DFT (r2SCAN) run on gallium zinc oxide (amorphous, 1 Ga per 2 Zn), Ga atom (bonded to 4 O; 3.93 Å from the defect) at an O vacancy holding one H (charge +1; as H on metal; the missing O was bonded to 4 Zn; nearest metals Zn at 1.8 Å, Zn at 2.0 Å, Zn at 2.5 Å, Zn at 3.0 Å and Ga at 3.0 Å) (remark: such values missed their lab check; a learned potential made the glass) finished: nuclear quadrupole coupling constant C_Q of ⁷¹Ga = -13.5 MHz, electric field gradient asymmetry parameter = 0.73